Computed values

We ran r2SCAN+rVV10 on a single Ru adatom on Cu(100) with Au in a quarter of its top layer (remark: the added element's arrangement is assumed) and found that its minimum adatom–Cu distance at the TS of the lowest-barrier hop is 2.30 Å, its adatom height at the transition state of the easiest hop, relative to the clean surface's outermost atom is 1.55 Å, its Bader charge at the saddle point of the lowest-barrier hop is 0.20 e and its magnitude of the adatom's Hirshfeld magnetic moment (spin only) at the easiest hop's transition state is 2.59 Bohr magnetons.